Formula	Space group	Method	Plasma energy of the free electrons [eV]
ScCd3	P63/mmc, No. 194	r2SCAN, from the optical spectrum	4.47